DFT results

AgBaF6Mn (space group Cc, no. 9) by PBE+U -> highest spin moment of any atom 3.850 Bohr magnetons
Ni2O5Si (space group Cmc2_1, no. 36) by PBE+U -> highest spin moment of any atom 1.490 Bohr magnetons
NiZrTa2O8 (space group P2) by PBE+U -> highest spin moment of any atom 1.810 Bohr magnetons
Ba2TiRuO6 (space group P4/mmm), +0.5% biaxial strain in the (100) plane by rSCAN (remark: doubtful) -> highest spin moment of any atom 0.042 Bohr magnetons
Al4Co3Zn6 (space group P6_3/mmc, no. 194) by GGA-PBE -> highest spin moment of any atom 0.000 Bohr magnetons
FeO3Zr (space group R3c, no. 161) by PBE+U -> highest spin moment of any atom 3.736 Bohr magnetons
ScFeF5 (space group Cmcm) by r2SCAN meta-GGA -> highest spin moment of any atom 3.720 Bohr magnetons
Ni2Sn3O8 (space group C2) by PBE+U -> highest spin moment of any atom 1.770 Bohr magnetons